Computed values

Formula & Case & Functional & Sc 3d share of the extra electron's orbital in the relaxed anion [%] & Sc 4s share of the extra electron's orbital in the relaxed anion [%] & Share of the extra electron's orbital in the relaxed anion that lies outside the free atoms' occupied shells [%] & Root-mean-square radius of the extra electron's orbital in the relaxed anion [Å] \\
\hline
gaseous ScCl3(OH2) & name: aquatrichloroscandium & ωB97M-V//ωB97X-D3(BJ) & 58 & 17 & 21 & 1.5 \\
gaseous ScH3 & name: scandium trihydride & ωB97M-V//ωB97X-D3(BJ) & 64 & 19 & 17 & 1.7 \\
gaseous ScH(OMe)2 & name: hydridodimethoxoscandium & ωB97M-V//ωB97X-D3(BJ) & 34 & 32 & 30 & 2.4 \\
gaseous ScCl2(NEtMe) & name: dichloro(ethylmethylamido)scandium & ωB97M-V//ωB97X-D3(BJ) & 59 & 27 & 14 & 1.7 \\